First-principles data

* 4-layer stack of BN in Ab Bc Ab Ba stacking, atomic planes listed from the bottom, A/B/C for anions and a/b/c for cations: rev-vdW-DF2 (remark: not checked against measurements) spacing between the facing atomic planes of layers 1 and 2 (from the bottom) 3.272 Å, spacing between the facing atomic planes of layers 2 and 3 (from the bottom) 3.259 Å, spacing between the facing atomic planes of layers 3 and 4 (from the bottom) 3.285 Å
* 5-layer stack of WSe2 in AbA BcB CbC BaB AcA stacking, atomic planes listed from the bottom, A/B/C for anions and a/b/c for cations: LDA (remark: not checked against measurements) spacing between the facing atomic planes of layers 1 and 2 (from the bottom) 3.080 Å, spacing between the facing atomic planes of layers 2 and 3 (from the bottom) 3.072 Å, spacing between the facing atomic planes of layers 3 and 4 (from the bottom) 3.089 Å, spacing between the facing atomic planes of layers 4 and 5 (from the bottom) 3.080 Å
* 3-layer WS2 slab with the stacking sequence AbA-CaC-AbA, atomic planes listed from the bottom, A/B/C for anions and a/b/c for cations: rev-vdW-DF2 (remark: not checked against measurements) spacing between the facing atomic planes of layers 1 and 2 (from the bottom) 3.051 Å, spacing between the facing atomic planes of layers 2 and 3 (from the bottom) 3.051 Å
* 5-layer stack of MoS2 in AbA CaC AbA BcB CaC stacking, atomic planes listed from the bottom, A/B/C for anions and a/b/c for cations: LDA (remark: not checked against measurements) spacing between the facing atomic planes of layers 1 and 2 (from the bottom) 2.891 Å, spacing between the facing atomic planes of layers 2 and 3 (from the bottom) 2.900 Å, spacing between the facing atomic planes of layers 3 and 4 (from the bottom) 2.898 Å, spacing between the facing atomic planes of layers 4 and 5 (from the bottom) 2.890 Å
* 5-layer MoSe2 van der Waals homostructure with an AbA/BcB/CaC/AbA/BcB stacking pattern, atomic planes listed from the bottom, A/B/C for anions and a/b/c for cations: rev-vdW-DF2 (remark: not checked against measurements) spacing between the facing atomic planes of layers 1 and 2 (from the bottom) 3.154 Å, spacing between the facing atomic planes of layers 2 and 3 (from the bottom) 3.155 Å, spacing between the facing atomic planes of layers 3 and 4 (from the bottom) 3.155 Å, spacing between the facing atomic planes of layers 4 and 5 (from the bottom) 3.154 Å
* AbA BaB AbA configuration of a MoSe2/WSe2/MoSe2 heterostack (bottom → top), bottom-up stacking notation, uppercase anions, strained into a commensurate 1×1 cell: optB86b-vdW (remark: not checked against measurements) spacing between the facing atomic planes of layers 1 and 2 (from the bottom) 3.180 Å, spacing between the facing atomic planes of layers 2 and 3 (from the bottom) 3.180 Å